Simulation summary

PET-OMat-S (machine-learned potential) predicts that Bi2RuFeO6 (R3) has a minimum optical phonon frequency ω$_{min}$ at the Γ point (imaginary modes negative) of 83.66 cm^-1. PET-OMAD-S (machine-learned potential) predicts that PbSnSSe (R3m, No. 160) has an E$_{f}$ of -0.3 eV per atom. LDA predicts that MgZnO2 (P3m1) (+4.5% shear strain between [1-100] and [11-20]) (remark: doubtful) has a minimum optical phonon frequency ω$_{min}$ at the Γ point (imaginary modes negative) of 123.3 cm^-1. r²SCAN gives intermetallic LiAuSn$_{2}$ (P$\bar{3}$m1, No. 164) (-1.5% uniaxial strain along [0001], other dimensions held) an average nearest-neighbor distance ⟨d$_{NN}$⟩ of 2.736 angstrom, a shortest Li–neighbor distance in the first coordination shell of 2.681 angstrom and a first-shell Li bond distance (max.) of 2.943 angstrom. SevenNet-l3i5 (machine-learned potential) predicts that intermetallic RhCoPd$_{2}$ (C2/m, No. 12) has an E$_{f}$ of 0.1 eV per atom. PBEsol predicts that barium titanium lead oxide (Ba$_{2}$TiPbO$_{6}$) (Amm2, No. 38) has an E$_{f}$ of -2.5 eV per atom. PBE gives nitratine (sodium nitrate) (-1% biaxial strain in the (0001) plane) a lattice parameter a of 5.111 angstrom, a unit-cell parameter c of 17.23 angstrom, a crystallographic density D$_{x}$ of 2.172 g cm⁻³, an average nearest-neighbor distance ⟨d$_{NN}$⟩ of 1.500 angstrom, a shortest N–neighbor distance in the first coordination shell of 1.267 angstrom and a first-shell N bond distance (max.) of 1.267 angstrom. As measured, unstrained NaNO3 (R-3c) has a density of 2.257 g/cm³ (given as specific gravity). As measured, unstrained NaNO3 (soda niter (calcite type), R-3c) has a = 5.07, c = 16.829 Å (298 K, X-ray diffraction). r²SCAN gives ω-Ta (P6/mmm) a near-Fermi-level density of states (DOS, window half-width ≈ 0.2 eV) of 0.964 states/eV per atom and a mean Fermi velocity ⟨v$_{F}$⟩ of 4.816 10⁵ m/s. PBEsol predicts that gallium aluminum nitride (Ga$_{2}$AlN$_{3}$) (P3m1, No. 156) (+2% biaxial strain in the (0001) plane) has a minimum optical phonon frequency ω$_{min}$ at the Γ point (imaginary modes negative) of 125.3 cm^-1. PET-OMat-S (machine-learned potential) predicts that scandium indium nitride (Sc$_{5}$In$_{2}$N$_{7}$) (R$\bar{3}$m, No. 166) (+2.25% biaxial strain in the (0001) plane) has a mean atomic volume of 12 Å³/atom. MACE-MPA-0 (machine-learned potential) gives iridium nickel silicide (IrNiSi$_{4}$) (P4/mmm, No. 123) a mean atomic volume of 15 Å³/atom. PET-MAD-S 1.6+D3(BJ) (machine-learned potential) predicts that BiScSe$_{2}$Te (R3m, No. 160) (remark: without LO-TO splitting) has a highest Γ-point phonon frequency of 250 cm^-1. PET-MAD-S 1.6 (machine-learned potential) predicts that CsPbSnBr5 (Fmmm) has an E$_{f}$ of -1.4 eV per atom. LDA gives Al$_{3}$PSb$_{2}$ (Imm2, No. 44) a K$_{0}$ of 65 GPa. PBEsol predicts that magnesium zinc aluminum nitride (Mg$_{3}$Zn$_{3}$Al$_{4}$N$_{8}$) (C2, No. 5) (+1.5% uniaxial strain along [010]) has a calculated E$_{g}$^dir of 2.051 eV. PET-OMAD-S (machine-learned potential) gives Nb$_{2}$AsP (Cm, No. 8) (-0.8% uniaxial strain along [100]) a strain energy of 0.493 meV atom⁻¹ and a uniaxial stress (+ tensile, − compressive) of -1.256 GPa. PBEsol gives a sheet of Pt$_{2}$STe a near-Fermi-level density of states (DOS, window half-width ≈ 0.2 eV) of 0.556 states/eV per atom. PBE gives Hf$_{8}$Al$_{2}$C$_{3}$N$_{3}$ (P3m1, No. 156) a near-Fermi-level density of states (DOS, window half-width ≈ 0.4 eV) of 0.317 states/eV per atom. SevenNet-0 (machine-learned potential) gives intermetallic MoNbRe$_{2}$ (C2/m, No. 12) an E$_{f}$ of -0.1 eV per atom. MACE-MPA-0 (machine-learned potential) predicts that Bi$_{2}$TeO$_{6}$ (R$\bar{3}$, No. 148) has a minimum optical phonon frequency ω$_{min}$ at the Γ point (imaginary modes negative) of 93.56 cm^-1. PBE gives Sc6Ni7Tl8Ga8 (Fm-3m) a lattice parameter a of 12.82 angstrom. PBE predicts that RuCo3GeSi3 (R3) has a near-Fermi-level density of states (DOS, window half-width ≈ 0.2 eV) of 0.565 states/eV per atom, a spin polarization around the Fermi energy of -53.45 % and a largest atomic spin magnetic moment of 0.310 μ_B. PBEsol predicts that CsCl-type CoFe (+2% uniaxial strain along [111]) has a net spin moment of 2.2 μB/atom. In experiments on unstrained CoFe (Pm-3m), the saturation moment per atom is 2.5 μB (0 K). PBEsol gives gadolinium cuprate (I4/mmm, No. 139) (remark: doubtful) a near-Fermi-level density of states (DOS, window half-width ≈ 0.2 eV) of 0.112 states/eV per atom and a spin polarization around the Fermi energy of 14.41 %.